When Rh3InGe2 (No. 194) is calculated with r²SCAN, the elastic shear modulus is 56.0 GPa, the Young's modulus is 150 GPa, the transverse contraction ratio is 0.34, the mass per unit volume is 10.1 g cm⁻³, the bulk modulus −V(∂P/∂V) is 151 GPa and the universal elastic anisotropy index is 1.2.

We ran r²SCAN on Cu2InSe2S (Cc) and found that its elastic shear modulus is 21.9 GPa, its Young's modulus is 59.4 GPa, its transverse contraction ratio is 0.36, its mass per unit volume is 5.47 g cm⁻³, its bulk modulus −V(∂P/∂V) is 69.5 GPa and its universal elastic anisotropy index is 1.1.